DFT results

crystal; space group; system; theory; remark; result
ordered Mg₀.₅Cd₀.₅Te; P4/mmm; -1.5% [001] uniaxial strain, lateral dimensions fixed; PET-OMAD-S (machine-learned potential); -; "strain energy 2.161 meV/atom; uniaxial normal stress (compression negative) -1.811 GPa"
CdZn5S6; P3m1; -; PBEsol+U; -; average volume per atom 19.3 Å3/atom
MnHg₂Pb₂; Fmmm; -; PBEsol; -; ΔEf 0.22 eV atom⁻¹
CsCl-type TiRu; -; (110) in-plane biaxial strain of +1.6%, no out-of-plane cell relaxation; PBEsol; without LO-TO splitting; ω_max(Γ) 217 cm⁻¹
monoclinic GaAlO3; C2/m; +1.8% shear strain between [010] and [001]; PBEsol; -; "strain energy 0.582 meV/atom; shear stress 1.032 GPa"
W2MoS6; -; sheet; HSEsol; -; calculated energy band gap 2.42 eV
Hf2Ti2VN5; R3m; -; SevenNet-0 (machine-learned potential); -; frequency of the lowest Γ-point optical mode (negative values denote imaginary frequencies) 71.91 cm⁻¹
gamma-GeTe; Pnma; -; rev-vdW-DF2; -; E − E_rocksalt 0.18 meV/atom